Simulation summary

compound  system  method  remark  result
Ga-Zn-O in the amorphous phase (Ga:Zn at. ratio 1:2)  O atom (bonded to 1 Ga and 3 Zn at 1.94 to 2.11 Å), quenched structure 2, no defects  r²SCAN with semicore states  such values missed their lab check; a learned potential made the glass  C_Q (e²qQ/h) of ¹⁷O 2.77 MHz
amorphous multicomponent oxide with In, Ga and Zn cations in a mole ratio of 1:2:1  O atom (bonded to 2 In and 1 Ga; 3.58 Å from the defect) at interstitial H (charge -1; as H on metal; nearest metals Zn at 1.7 Å, Ga at 1.9 Å, Zn at 2.6 Å, Ga at 2.9 Å and In at 3.0 Å)  r2SCAN  such values missed their lab check; a learned potential made the glass; usually not the lowest form at this charge; includes a lasting rearrangement of the glass  C_Q (e²qQ/h) of ¹⁷O 5.33 MHz; η$_{Q}$ 0.55
In-Ga-O in the amorphous phase (In:Ga at. ratio 1:2)  O atom (bonded to 3 Ga at 1.87 to 1.99 Å), quenched structure 2, no defects  r²SCAN with semicore states  such values missed their lab check; a learned potential made the glass  C_Q (e²qQ/h) of ¹⁷O 3.63 MHz
amorphous multicomponent oxide with In, Ga and Zn cations in a mole ratio of 1:1:4  O atom (bonded to 4 Zn at 1.96 to 2.07 Å), quenched structure 4, no defects  r²SCAN with semicore states  such values missed their lab check; a learned potential made the glass  C_Q (e²qQ/h) of ¹⁷O 1.63 MHz
amorphous multicomponent oxide with In, Ga and Zn cations in a mole ratio of 2:1:3  O atom (bonded to 1 In and 3 Zn; 2.72 Å from the defect) at an O vacancy (charge 0; the missing O was bonded to 2 In and 2 Zn; nearest metals Zn at 1.6 Å, In at 1.7 Å, In at 2.4 Å, Zn at 2.4 Å and Zn at 3.7 Å)  r2SCAN  such values missed their lab check; a learned potential made the glass  C_Q (e²qQ/h) of ¹⁷O -2.27 MHz; η$_{Q}$ 0.73
amorphous multicomponent oxide with In, Ga and Zn cations in a mole ratio of 1:1:2  O atom (bonded to 1 In and 3 Zn; 2.58 Å from the defect) at an O vacancy holding two H (charge 0; as two H on metals; the missing O was bonded to 2 In and 2 Zn; nearest metals Zn at 2.1 Å, Zn at 2.2 Å, In at 2.2 Å, In at 2.5 Å and Zn at 3.5 Å)  HSE06 on r²SCAN geometries  such values missed their lab check; a learned potential made the glass  C_Q (e²qQ/h) of ¹⁷O 0.83 MHz
non-crystalline InGaZnO$_{4}$ formed by cooling at 270 kelvin per picosecond  O atom (bonded to 2 In and 1 Ga; 3.78 Å from the defect) at an O vacancy holding one H (charge +1; as H on metal; the missing O was bonded to 2 In and 1 Ga; nearest metals Ga at 1.9 Å, In at 2.1 Å, In at 2.5 Å, Ga at 3.5 Å and In at 3.5 Å)  HSE06 on r²SCAN geometries  such values missed their lab check; a learned potential made the glass; the sign means little, as η is near 1  C_Q (e²qQ/h) of ¹⁷O 4.82 MHz
amorphous multicomponent oxide with In, Ga and Zn cations in a mole ratio of 2:1:1  O atom (bonded to 2 In, 1 Ga and 1 Zn; 2.80 Å from the defect) at an O vacancy holding one H (charge +1; as H on metal; the missing O was bonded to 2 In, 1 Ga and 1 Zn; nearest metals In at 2.1 Å, Zn at 2.2 Å, In at 2.2 Å, Ga at 2.5 Å and Zn at 3.0 Å)  r2SCAN  such values missed their lab check; a learned potential made the glass  C_Q (e²qQ/h) of ¹⁷O -2.12 MHz; η$_{Q}$ 0.36
In-Ga-O in the amorphous phase (In:Ga at. ratio 1:1)  O atom (bonded to 1 In and 2 Ga; 3.16 Å from the defect) at interstitial H (charge -1; as H on metal; nearest metals In at 1.9 Å, In at 2.0 Å, Ga at 2.6 Å, In at 2.9 Å and Ga at 3.4 Å)  LAK on r²SCAN geometries  such values missed their lab check; a learned potential made the glass; usually not the lowest form at this charge; includes a lasting rearrangement of the glass  C_Q (e²qQ/h) of ¹⁷O 4.87 MHz
amorphous multicomponent oxide with In, Ga and Zn cations in a mole ratio of 1:4:1  O atom (bonded to 3 Ga; 3.08 Å from the defect) at interstitial H (charge -1; as a hydroxyl; nearest metals Ga at 2.4 Å, Ga at 2.5 Å, Ga at 2.9 Å, In at 3.1 Å and Ga at 3.3 Å)  r2SCAN  such values missed their lab check; a learned potential made the glass; metals trap two of the electrons, and in HSE06 such forms are almost never as stable as charge +1  C_Q (e²qQ/h) of ¹⁷O -3.99 MHz; η$_{Q}$ 0.72
amorphous multicomponent oxide with In, Ga and Zn cations in a mole ratio of 3:1:2  O atom (bonded to 2 In and 2 Zn at 1.98 to 2.27 Å), quenched structure 1, no defects  r2SCAN  such values missed their lab check; a learned potential made the glass  C_Q (e²qQ/h) of ¹⁷O 2.95 MHz; η$_{Q}$ 0.74
amorphous multicomponent oxide with In, Ga and Zn cations in a mole ratio of 10:1:1  O atom (bonded to 4 In at 2.14 to 2.34 Å), quenched structure 3, no defects  r²SCAN with semicore states  such values missed their lab check; a learned potential made the glass  C_Q (e²qQ/h) of ¹⁷O 1.80 MHz
amorphous In2O3  O atom (bonded to 4 In; 3.29 Å from the defect) at an O vacancy (charge 0; the missing O was bonded to 3 In; nearest metals In at 1.5 Å, In at 2.0 Å, In at 2.3 Å, In at 3.4 Å and In at 3.6 Å)  r2SCAN  such values missed their lab check; a learned potential made the glass; it may ionize in a larger cell  C_Q (e²qQ/h) of ¹⁷O 1.09 MHz; η$_{Q}$ 0.58
amorphous multicomponent oxide with In, Ga and Zn cations in a mole ratio of 3:1:1  O atom (bonded to 1 In and 2 Ga at 1.84 to 2.22 Å), quenched structure 2, no defects  LAK on r²SCAN geometries  such values missed their lab check; a learned potential made the glass  C_Q (e²qQ/h) of ¹⁷O 3.19 MHz
amorphous multicomponent oxide with In, Ga and Zn cations in a mole ratio of 3:2:1  O atom (bonded to 2 In and 2 Zn at 1.95 to 2.19 Å), quenched structure 1, no defects  r²SCAN with semicore states  such values missed their lab check; a learned potential made the glass  C_Q (e²qQ/h) of ¹⁷O 1.61 MHz
amorphous multicomponent oxide with In, Ga and Zn cations in a mole ratio of 4:1:1  O atom (bonded to 3 In and 1 Zn; 3.83 Å from the defect) at interstitial H (charge -1; as H on metal; nearest metals In at 1.7 Å, In at 2.1 Å, In at 3.1 Å, Ga at 3.2 Å and Ga at 3.4 Å)  LAK on r²SCAN geometries  such values missed their lab check; a learned potential made the glass; usually not the lowest form at this charge  C_Q (e²qQ/h) of ¹⁷O 4.65 MHz